Computed values

YPaPt₄ (P4/mmm, #123) by r2SCAN meta-GGA → magnetic moment 0.00 μB per atom
Zn₄B₆O₁₃ (I-43m, #217) by r2SCAN+rVV10 → lowest optical vibration at Γ 135 cm⁻¹, highest vibration at Γ, with the longitudinal shift 1185 cm⁻¹
MgPt (P4/mmm) by phonons alone in PBEsol, at 300 K → mean free path of electrons at 300 K 48.2 nm
RbBS₈ (C2, #5) by r2SCAN meta-GGA → formation energy -0.38 eV per atom
InGa₂Se₃ (Cm, #8) by r2SCAN+rVV10 → electron effective mass 0.14 electron masses
chromium(II) sulfide (P4₂/mmc, #131) by HSE06 hybrid DFT → calculated least direct gap 2.85 eV
CaPtIn₂ (Cmcm, #63) by r2SCAN meta-GGA → formation energy -0.82 eV per atom
RbIrPbH₆ (F-43m, #216) by DFT (PBEsol) → formation energy -0.15 eV per atom
sodium hafnate (C2/m, #12) by r2SCAN+rVV10 (remark: without LO-TO splitting) → highest zone-center phonon 642 cm⁻¹
ZnPtF6 (R-3), temperature: 300 by Boltzmann equation in PET-MAD, on a structure that the potential relaxed and DFT didn't → share of the lattice thermal conductivity that is tunnelling between modes at 300 K by the Boltzmann equation in a learned potential 6 %, share of the heat-carrying phonons' scattering that is by four-phonon collisions at 300 K by the Boltzmann equation in a learned potential 10 %, free path beyond which half of the heat is carried at 300 K by the Boltzmann equation in a learned potential 19.7 nm
antifluorite diiridium phosphide by DFT (PBEsol) → phonon-limited resistivity at 300 K along the best direction, with spin-orbit coupling 6.01 μΩ cm, ratio of the highest to the lowest resistivity by direction, with spin-orbit coupling 1, phonon-limited resistivity at 77 K by Ziman's formula, with spin-orbit coupling 0.93 μΩ cm, rise of the phonon-limited resistivity with temperature at 300 K, with spin-orbit coupling 0.372 % per K, Drude lifetime of the electrons at 300 K, with spin-orbit coupling 15.6 fs, plasma energy in PBEsol, with spin-orbit coupling 7.22 eV
Cs₃BN₂ (P2₁/c, #14) by HSE06 hybrid DFT → calculated band gap 2.75 eV